Simulation summary

Task: estimate the r2SCAN with HSE06 band edges result for Mg on Sc's site in Sc2W3O12 (Pbcn) (in the growth that favours it most).
Answer: defect formation energy at the valence band maximum (q = +1) 2.08 eV, defect formation energy at the valence band maximum (q = 0) 2.42 eV and defect formation energy at the valence band maximum (q = -1) 3.74 eV

Q: What does DFT (r2SCAN) give for a dilute Cu dopant in Cr2N (P-31m) (remark: it replaces Cr; with a chemical potential of 0.0 eV for the replaced atom)?
A: The impurity solution energy relative to its pure element is 1.24 eV.

Q: What does DFT (r2SCAN) give for the neutral point defect V_Zn in NZn2Zr4 (Fd-3m) (Zn-rich)?
A: The defect formation energy (no ionic relaxation) is 1.97 eV and the net moment change is 0.0 μ_B.

Task: estimate the DFT (r2SCAN) result for the C4Nb5Ta (100) surface (C2/m) (terminated by Nb2C over TaNbC2).
Answer: perpendicular relaxation of the outermost niobium atoms away from the slab's central plane -0.10 Å and perpendicular relaxation of the outermost carbon atoms away from the slab's central plane 0.09 Å